rSCAN gives ordered Mg0.25Zn0.75O in No. 8 (remark: doubtful: it includes the strain energy of another functional's geometry) an energy relative to the Pc ordering of -0.290 meV/atom.
GGA-PBE predicts that ordered Ta0.5Nb0.5Sb in No. 1 (chemically ordered, Cm) (remark: doubtful: it includes the strain energy of another functional's geometry) has an energy relative to the Pc ordering of 0.492 meV/atom.